First-principles data

At the r2SCAN+rVV10 and r2SCAN level, cubic Tl2PtCl6 (thallium chloroplatinate) [Fm-3m] shows a position of the strongest infrared absorption band of 332 1/cm, an intensity of the strongest IR band of 329 km/mol, a total integrated IR intensity of 586 km/mol and a highest LO frequency of the IR-active modes of 341 1/cm.